| formula | case | functional | remark | log10 of the rate constant of the reverse reaction in s⁻¹ at 250 °C | log10 γ (γ = reaction probability per collision) at 250 °C |
|---|---|---|---|---|---|
| bare Cu(100) | reaction Ru(EtCp)2 → C14H17Ru* + H* (by C-H scission; Ru(EtCp)2 = bis(ethylcyclopentadienyl)ruthenium), 1.01 nm² cell, gas at 10 Pa | transition-state theory on optB88-vdW//r2SCAN+rVV10 | r2SCAN+rVV10 missed its lab check on sticking probabilities | 4.9 | -4.8 |